{"formula": "SrMgGaGe2(100)", "sg": "No. 119", "case": "film 6.5 angstroms in thickness", "xc": "rev-vdW-DF2", "DOS within ~0.2 eV of EF [states/eV per atom]": 0.424}
{"formula": "MnCr2SnO6", "sg": "No. 146", "case": "Fe_Mn defect, 1-in-4 replacement", "xc": "HSE", "remark": "doubtful", "calculated largest spacing between adjacent energy levels near the Fermi level [eV]": 2.264}
{"formula": "HfTaPd6", "sg": "No. 194", "case": "neutral Pd_Ta defect, calculated in a cell of 48 atoms", "xc": "r²SCAN", "DOS within ~0.4 eV of EF [states/eV per atom]": 0.264}
{"formula": "MgBeSn2As4", "sg": "No. 82", "xc": "mBEEF", "E_f [eV/atom]": -0.31}
{"formula": "Y3Sc2AlN6", "sg": "No. 12", "case": "neutral V_Y defect (site 1 of 2), supercell size: 36 atoms, reference: pure elements", "xc": "MACE-MPA-0 (machine-learned potential)", "E_form [eV]": 6.02}
{"formula": "SrBeAsH", "sg": "No. 156", "xc": "SevenNet-0 (machine-learned potential)", "cell volume per atom [Å³ per atom]": 16.7}
{"formula": "Hf3Zr2N5", "sg": "Cm", "case": "neutral Hf-on-Zr antisite (site 1 of 2), 30-atom cell", "xc": "HSE", "DOS within ~0.4 eV of EF [states/eV per atom]": 0.258}
{"formula": "YScAs", "sg": "No. 129", "xc": "MACE-MPA-0 (machine-learned potential)", "E_f [eV/atom]": -1.04}
{"formula": "MgRuO4", "case": "(001)-oriented slab, ~8 Å thick ({101} of the parent tetragonal lattice), outermost O replaced by Se", "xc": "r²SCAN", "remark": "doubtful: the cells may be in different spin or electronic states, so their differences needn't come from the stated change", "magnetic moment per atom [Bohr magnetons per atom]": 0.25}
{"formula": "L12 MnPd3(111)", "case": "film 11.1 angstroms in thickness", "xc": "DFT-LDA", "spin polarisation of the electronic states near the Fermi level [%]": -6.51, "maximum local spin moment [Bohr magnetons]": 3.926}
{"formula": "Rb2LiRhH6", "sg": "No. 164", "xc": "GGA-PBEsol", "cell volume per atom [Å³ per atom]": 14.8}
{"formula": "stannite CZGeSe", "sg": "No. 121", "case": "Mn_Ge defect, 1-in-4 replacement", "xc": "r²SCAN", "remark": "doubtful: the moment doesn't fit the electron count, so bands are partly filled on this k-mesh", "total spin moment per cell [Bohr magnetons]": 3.148, "maximum local spin moment [Bohr magnetons]": 4.098}
{"formula": "LaCuO3", "sg": "No. 57", "xc": "HSE", "E_f [eV/atom]": -2.04}
{"formula": "GeRhTe3", "sg": "No. 148", "case": "nanosheet, 1-layer slab", "xc": "rVV10", "ionization energy [eV]": 5.02}
{"formula": "B-Ta2O5", "sg": "C2/c", "case": "(001) surface, 8.0 Å film", "xc": "WC", "EA [eV]": 5.29, "experimental value": "Ta2O5 (phase not stated): electron affinity 3.3 eV"}
{"formula": "BiInO3", "sg": "Pnma", "case": "(001) surface, 11.2 Å film", "xc": "r²SCAN+rVV10", "ionization energy [eV]": 5.23}